Simulation summary

fcc Cu(111)/TaN(111)/fcc Cu(111) junction with 7 atomic layers of N-terminated rock-salt TaN, films in order from the bottom, supercell of 13/9/13 surface cells, strained ≤ 1.5% to match, close-packed rows of each film at 14° then 14° to those of the film below, no misorientation between the two leads by DFT (r2SCAN) (remark: an idealized interface; a layer is distorted or partly rebuilt) → interlayer spacing (between the lower Cu and the TaN) 2.85 Å, shortest Cu-N distance (between the lower Cu and the TaN) 3.00 Å, shortest Cu-Ta distance (between the lower Cu and the TaN) 2.54 Å